Simulation summary

Within r2SCAN+U, FeV2(PO4)3 (P-1) is found to have an average Bader volume per Fe atom of 11.1 Å^3, an average Bader volume per V atom of 7.3 Å^3, an average Bader volume per P atom of 2.8 Å^3 and an average Bader volume per O atom of 15.0 Å^3.
orthorhombic MgInSn3 (Ama2) was studied in DFT-r2SCAN, where its average Bader volume per Mg atom equals 8.4 Å^3, its average Bader volume per In atom equals 30.6 Å^3 and its average Bader volume per Sn atom equals 35.2 Å^3.
Within DFT-r2SCAN, Ir3InB (Pm-3m) is found to have an average Bader volume per Ir atom of 17.3 Å^3, an average Bader volume per In atom of 13.7 Å^3 and an average Bader volume per B atom of 5.4 Å^3.
hexagonal YIr6Ge3Si (P-6m2) was studied in DFT-r2SCAN, where its average Bader volume per Y atom equals 14.3 Å^3, its average Bader volume per Ir atom equals 18.2 Å^3, its average Bader volume per Ge atom equals 12.7 Å^3 and its average Bader volume per Si atom equals 7.3 Å^3.
Within DFT-r2SCAN, AlN (F-43m) is found to have an average Bader volume per Al atom of 3.8 Å^3 and an average Bader volume per N atom of 17.1 Å^3.
tetragonal dinickel boride (I4/mcm) was studied in DFT-r2SCAN, where its average Bader volume per Ni atom equals 9.4 Å^3 and its average Bader volume per B atom equals 6.8 Å^3.
Within r2SCAN+rVV10, orthorhombic Ba2YBi2 (Ibam) is found to have an average Bader volume per Ba atom of 33.9 Å^3, an average Bader volume per Y atom of 21.6 Å^3 and an average Bader volume per Bi atom of 61.8 Å^3.
Within DFT-r2SCAN, orthorhombic tricopper germanide (Imm2) is found to have an average Bader volume per Cu atom of 11.8 Å^3 and an average Bader volume per Ge atom of 14.7 Å^3.
tetragonal ordered Zr0.5Ti0.5Pd7 (P4/mmm) was studied in DFT-r2SCAN, where its average Bader volume per Zr atom equals 11.9 Å^3, its average Bader volume per Ti atom equals 9.5 Å^3 and its average Bader volume per Pd atom equals 15.8 Å^3.
monoclinic Rb3KBi2O5 (Cm) was studied in DFT-r2SCAN, where its average Bader volume per Rb atom equals 27.2 Å^3, its average Bader volume per K atom equals 20.7 Å^3, its average Bader volume per Bi atom equals 30.3 Å^3 and its average Bader volume per O atom equals 19.6 Å^3.
monoclinic C6N4S2Cl2 (P2_1/c) was studied in r2SCAN+rVV10, where its average Bader volume per C atom equals 8.0 Å^3, its average Bader volume per N atom equals 15.4 Å^3, its average Bader volume per S atom equals 19.7 Å^3 and its average Bader volume per Cl atom equals 29.8 Å^3.
Within DFT-r2SCAN, orthorhombic Hf3Co2 (Immm) is found to have an average Bader volume per Hf atom of 15.9 Å^3 and an average Bader volume per Co atom of 18.7 Å^3.
Within r2SCAN+rVV10, monoclinic Ge3Br5F (Cm) is found to have an average Bader volume per Ge atom of 20.4 Å^3, an average Bader volume per Br atom of 37.7 Å^3 and an average Bader volume per F atom of 17.2 Å^3.
Within DFT-r2SCAN, HfZrSb (Pnma) is found to have an average Bader volume per Hf atom of 19.0 Å^3, an average Bader volume per Zr atom of 18.0 Å^3 and an average Bader volume per Sb atom of 29.9 Å^3.
KErW2O8 (C2/c) was studied in DFT-r2SCAN, where its average Bader volume per K atom equals 18.1 Å^3, its average Bader volume per Er atom equals 12.4 Å^3, its average Bader volume per W atom equals 9.1 Å^3 and its average Bader volume per O atom equals 13.3 Å^3.
Pd4InAl3 (R-3m) was studied in DFT-r2SCAN, where its average Bader volume per Pd atom equals 20.9 Å^3, its average Bader volume per In atom equals 15.7 Å^3 and its average Bader volume per Al atom equals 7.1 Å^3.
Within DFT-r2SCAN, tetragonal Ba3Sc2O5S (P4/mmm) is found to have an average Bader volume per Ba atom of 23.7 Å^3, an average Bader volume per Sc atom of 9.0 Å^3, an average Bader volume per O atom of 14.5 Å^3 and an average Bader volume per S atom of 34.9 Å^3.
Within DFT-r2SCAN, tetragonal BaMg9In2 (I4_1/amd) is found to have an average Bader volume per Ba atom of 32.3 Å^3, an average Bader volume per Mg atom of 15.8 Å^3 and an average Bader volume per In atom of 61.2 Å^3.
rhombohedral Cm2SeF4 (R-3m) was studied in DFT-r2SCAN, where its Bader basin volume averaged over Cm sites equals 16.9 Å^3, its average Bader volume per Se atom equals 30.3 Å^3 and its average Bader volume per F atom equals 11.4 Å^3.
rhombohedral Nb3Mo3Al2 (R32) was studied in DFT-r2SCAN, where its average Bader volume per Nb atom equals 16.1 Å^3, its average Bader volume per Mo atom equals 19.1 Å^3 and its average Bader volume per Al atom equals 12.1 Å^3.
monoclinic La4SnAs2Te (P2/m) was studied in r2SCAN+rVV10, where its average Bader volume per La atom equals 24.1 Å^3, its average Bader volume per Sn atom equals 43.6 Å^3, its average Bader volume per As atom equals 36.5 Å^3 and its average Bader volume per Te atom equals 42.3 Å^3.
monoclinic Rh2Pt4Cu3 (C2/m) was studied in DFT-r2SCAN, where its average Bader volume per Rh atom equals 14.3 Å^3, its average Bader volume per Pt atom equals 16.1 Å^3 and its average Bader volume per Cu atom equals 10.4 Å^3.
Within DFT-r2SCAN, monoclinic trilithium hexafluorogallate (C2/c) is found to have an average Bader volume per Li atom of 3.0 Å^3, an average Bader volume per Ga atom of 6.4 Å^3 and an average Bader volume per F atom of 14.1 Å^3.
Within DFT-r2SCAN, orthorhombic La3AlSi2 (Pnma) is found to have an average Bader volume per La atom of 26.4 Å^3, an average Bader volume per Al atom of 15.8 Å^3 and an average Bader volume per Si atom of 33.8 Å^3.
Within DFT-r2SCAN, TiWP2 (P-3m1) is found to have an average Bader volume per Ti atom of 9.7 Å^3, an average Bader volume per W atom of 13.9 Å^3 and an average Bader volume per P atom of 17.7 Å^3.
MgMn2(BO3)2 (R3) was studied in r2SCAN+U, where its average Bader volume per Mg atom equals 4.8 Å^3, its average Bader volume per Mn atom equals 10.1 Å^3, its average Bader volume per B atom equals 1.6 Å^3 and its average Bader volume per O atom equals 13.7 Å^3.
cubic TmPtSb (F-43m) was studied in DFT-r2SCAN, where its average Bader volume per Tm atom equals 15.4 Å^3, its average Bader volume per Pt atom equals 26.0 Å^3 and its average Bader volume per Sb atom equals 27.6 Å^3.
Within r2SCAN+rVV10, tetragonal CaPb2Cl6 (P4_2/mnm) is found to have an average Bader volume per Ca atom of 13.3 Å^3, an average Bader volume per Pb atom of 24.4 Å^3 and an average Bader volume per Cl atom of 35.7 Å^3.
Within DFT-r2SCAN, orthorhombic CaNiGe2 (Cmcm) is found to have an average Bader volume per Ca atom of 13.6 Å^3, an average Bader volume per Ni atom of 15.5 Å^3 and an average Bader volume per Ge atom of 21.9 Å^3.
hexagonal NbPtGa (P6_3/mmc) was studied in DFT-r2SCAN, where its average Bader volume per Nb atom equals 13.8 Å^3, its average Bader volume per Pt atom equals 20.9 Å^3 and its average Bader volume per Ga atom equals 12.7 Å^3.
Within r2SCAN+rVV10, monoclinic C8H10Mn3N8O10 (P2_1/c) is found to have an average Bader volume per Mn atom of 10.5 Å^3, an average Bader volume per C atom of 6.5 Å^3, an average Bader volume per O atom of 16.4 Å^3, an average Bader volume per N atom of 13.6 Å^3 and an average Bader volume per H atom of 2.9 Å^3.
Within DFT-r2SCAN, Zr4AgSi4 (C2/m) is found to have an average Bader volume per Zr atom of 15.2 Å^3, an average Bader volume per Ag atom of 19.3 Å^3 and an average Bader volume per Si atom of 19.7 Å^3.